[LAK] orthorhombic GaB4As5 (Imm2), (100) facet, 5.2 Å thick film: CBM depth below vacuum = 5.47 eV
[GGA-PBEsol] tetragonal Ag2TlAlS4 (silver thallium aluminum sulfide) (I-4), Ge incorporated on the Al sublattice, on 1 of 4 sublattice sites: energy of substitution = 2.29 eV
[DFT-LDA] monoclinic intermetallic MgScZn3 (P21/m), neutral antisite Mg on the Zn sublattice (3-fold site), pure-element reservoirs, 40-atom supercell (remark: doubtful: it includes the strain energy of another functional's geometry): formation energy = 0.79 eV
[r²SCAN+SOC] tetragonal MgGa2GeN4 (I-42m), (100) facet, 11.4 Å thick film: CBM depth below vacuum = 5.72 eV